Simulation summary

Calculations on hexagonal Pt3In2 in P63/mmc with MVS (remark: doubtful) yield a density of states within about 0.4 eV of the Fermi energy of 0.201 states/eV per atom.